First-principles data

With r2SCAN+rVV10, we obtain for glassy In$_{15}$As$_{37}$Se$_{48}$ (remark: a learned potential made the glass) a density of 4.924 g/cm³, a Young's modulus of 23.8 GPa, a mean coordination of 3.00, a mean bond length of 2.562 Å and a formation energy of -0.197 eV/atom.

With r2SCAN+rVV10, we obtain for glassy Si$_{64}$N$_9$H$_{27}$ (at.%, 2.093 g/cc) (remark: a learned potential made the glass) a Young's modulus of 81.7 GPa, a mean coordination of 3.87, a mean bond length of 2.233 Å, a formation energy of 0.0343 eV/atom and a pressure of 1.0 GPa.

Calculations on glassy (HfO$_2$)$_{0.8}$(ZrO$_2$)$_{0.2}$ with r²SCAN (remark: a learned potential made the glass) yield a static dielectric constant of 20.0.

With r2SCAN+rVV10, we obtain for glassy (Al$_2$O$_3$)$_{0.477}$(Nb$_2$O$_5$)$_{0.324}$(SiO$_2$)$_{0.198}$ (remark: a learned potential made the glass) a density of 3.713 g/cm³, a Young's modulus of 113 GPa, a mean coordination of the cations of 4.91, a mean bond length of 1.862 Å and a formation energy of -3.03 eV/atom.